Computed values

When Ca4Au3Bi [I4/mmm, tetragonal] is calculated with DFT-r2SCAN, the reflectance at 450 nm is 52 %, the reflectance at 550 nm is 65 %, the reflectance at 633 nm is 68 % and the reflectance at 650 nm is 69 %. We ran DFT-r2SCAN on ScMgGaAl [Pmmm, orthorhombic] and found that its reflectance at 450 nm is 63 %, its reflectance at 550 nm is 60 %, its reflectance at 633 nm is 59 % and its reflectance at 650 nm is 59 %. When MnCoNiIn [F-43m, cubic] is calculated with DFT-r2SCAN, the reflectance at 450 nm is 41 %, the reflectance at 550 nm is 58 %, the reflectance at 633 nm is 58 % and the reflectance at 650 nm is 59 %. When Ag5Se2F2 [C2/m, monoclinic] is calculated with DFT-r2SCAN, the reflectance at 450 nm is 22 %, the reflectance at 550 nm is 17 %, the reflectance at 633 nm is 18 % and the reflectance at 650 nm is 17 %. We ran DFT-r2SCAN on ZrNb3 [Cmcm] and found that its reflectance at 450 nm is 52 %, its reflectance at 550 nm is 53 %, its reflectance at 633 nm is 62 % and its reflectance at 650 nm is 64 %. We ran DFT-r2SCAN on LaPtBN [P4/nmm] and found that its reflectance at 450 nm is 29 %, its reflectance at 550 nm is 25 %, its reflectance at 633 nm is 27 % and its reflectance at 650 nm is 28 %. We ran DFT-r2SCAN on Zr6IrPd5 [Immm, orthorhombic] and found that its reflectance at 450 nm is 34 %, its reflectance at 550 nm is 54 %, its reflectance at 633 nm is 65 % and its reflectance at 650 nm is 66 %. When YWMnSi2 [I-4m2, tetragonal] is calculated with DFT-r2SCAN, the reflectance at 450 nm is 44 %, the reflectance at 550 nm is 49 %, the reflectance at 633 nm is 50 % and the reflectance at 650 nm is 51 %. When Sr2PtZn2 [C2/m, monoclinic] is calculated with DFT-r2SCAN, the reflectance at 450 nm is 52 %, the reflectance at 550 nm is 49 %, the reflectance at 633 nm is 51 % and the reflectance at 650 nm is 53 %. We ran DFT-r2SCAN on BaNi2Cu [R3m, rhombohedral] and found that its reflectance at 450 nm is 53 %, its reflectance at 550 nm is 54 %, its reflectance at 633 nm is 54 % and its reflectance at 650 nm is 54 %. We ran DFT-r2SCAN on Ti3IrN [Cmcm, orthorhombic] and found that its reflectance at 450 nm is 47 %, its reflectance at 550 nm is 51 %, its reflectance at 633 nm is 52 % and its reflectance at 650 nm is 52 %. We ran DFT-r2SCAN on Mg4IrGa [I4/mcm, tetragonal] and found that its reflectance at 450 nm is 50 %, its reflectance at 550 nm is 67 %, its reflectance at 633 nm is 69 % and its reflectance at 650 nm is 68 %.